1. C₁₂H₁₆O₂ (space group No. 14): r2SCAN+rVV10 electron effective mass m* 3.20 m_e